Relaxed structures from a DFT study of a free-standing 1.19 nm thick (101) film of MoSi2 (I4/mmm); 12 atomic layers, both faces Si-terminated and cut 0.99 Å above the next Mo layer, with 7.4 N atoms/nm² adsorbed in an ordered layer on the top face

They can include metastable forms, forms that only their symmetry keeps from distorting, and reference structures, such as a clean host or a free molecule. Many lattices were held, and may come from another functional.

A film (4 Mo, 1 N and 8 Si atoms), relaxed in PBEsol:
13
Lattice="3.2033 0 0 1.6017 4.2253 0 0 0 25.9" pbc="T T F"
Si 3.33 1.133 7.631
Mo 3.328 3.597 8.55
Si 1.726 1.833 9.424
Si 0.122 0.007 10.401
Mo 3.323 2.431 11.459
Si 1.72 0.641 12.382
Si 1.718 3.039 13.358
Mo 3.316 1.244 14.392
Si 3.315 3.68 15.325
Si 1.71 1.946 16.303
Mo 0.111 0.054 17.234
N 1.712 1.093 18.009
Si 1.755 2.572 18.95

A film (4 Mo, 1 N and 8 Si atoms), relaxed in PBEsol:
13
Lattice="3.2033 0 0 1.6017 4.2253 0 0 0 25.9" pbc="T T F"
Si 3.209 1.034 7.67
Mo 3.21 3.494 8.587
Si 1.608 1.732 9.465
Si 1.608 4.134 10.45
Mo 3.21 2.334 11.492
Si 1.609 0.541 12.431
Si 1.609 2.945 13.406
Mo 3.211 1.148 14.429
Si 3.211 3.583 15.379
Si 1.609 1.799 16.367
Mo 3.21 0.051 17.453
Si 3.21 2.611 18.447
N 3.21 1.034 19.06

A film (4 Mo, 1 N and 8 Si atoms), relaxed in PBEsol:
13
Lattice="3.2033 0 0 1.6017 4.2253 0 0 0 25.9" pbc="T T F"
Si 3.2 1.199 7.642
Mo 3.2 3.66 8.551
Si 1.599 1.898 9.437
Si 3.2 0.075 10.419
Mo 3.2 2.5 11.453
Si 1.598 0.704 12.405
Si 1.598 3.108 13.375
Mo 3.2 1.306 14.389
Si 3.2 3.732 15.346
Si 1.598 1.956 16.32
Mo 3.2 0.148 17.318
Si 3.2 2.44 18.321
N 3.2 4.064 18.787

A film (4 Mo, 1 N and 8 Si atoms), relaxed in PBEsol:
13
Lattice="3.2033 0 0 1.6017 4.2253 0 0 0 25.9" pbc="T T F"
Si 3.174 1.118 7.695
Mo 3.174 3.576 8.603
Si 1.573 1.813 9.49
Si 4.776 4.219 10.476
Mo 3.174 2.414 11.504
Si 1.573 0.616 12.459
Si 1.573 3.032 13.436
Mo 3.174 1.231 14.422
Si 3.174 3.664 15.455
Si 1.573 1.851 16.343
Mo 3.174 0.104 17.337
Si 3.174 2.494 18.442
N 1.573 3.123 18.98

A film (4 Mo, 1 N and 8 Si atoms), relaxed in r2SCAN:
13
Lattice="3.2033 0 0 1.6017 4.2253 0 0 0 25.9" pbc="T T F"
Si 3.174 1.128 7.679
Mo 3.174 3.59 8.576
Si 1.573 1.824 9.473
Si 4.776 4.224 10.456
Mo 3.174 2.417 11.493
Si 1.573 0.619 12.455
Si 1.573 3.029 13.433
Mo 3.174 1.228 14.427
Si 3.174 3.659 15.471
Si 1.573 1.837 16.351
Mo 3.174 0.098 17.356
Si 3.174 2.51 18.463
N 1.573 3.093 19.01

A film (4 Mo, 1 N and 8 Si atoms), relaxed in PBEsol:
13
Lattice="3.2033 0 0 1.6017 4.2253 0 0 0 25.9" pbc="T T F"
Si 3.07 1.216 7.724
Mo 3.07 3.676 8.642
Si 1.468 1.912 9.52
Si 3.07 0.089 10.502
Mo 3.07 2.512 11.55
Si 1.468 0.72 12.485
Si 1.468 3.135 13.464
Mo 3.07 1.337 14.469
Si 3.07 3.782 15.536
Si 1.468 2.023 16.279
Mo 3.07 0.239 17.396
Si 1.468 2.192 18.659
N 3.07 1.491 19.028

A film (4 Mo, 1 N and 8 Si atoms), relaxed in r2SCAN:
13
Lattice="3.2033 0 0 1.6017 4.2253 0 0 0 25.9" pbc="T T F"
Si 3.07 1.226 7.712
Mo 3.07 3.688 8.619
Si 1.468 1.921 9.506
Si 3.07 0.094 10.485
Mo 3.07 2.514 11.54
Si 1.468 0.721 12.481
Si 1.468 3.131 13.463
Mo 3.07 1.332 14.472
Si 3.07 3.774 15.551
Si 1.468 2.013 16.287
Mo 3.07 0.232 17.412
Si 1.468 2.172 18.672
N 3.07 1.508 19.053
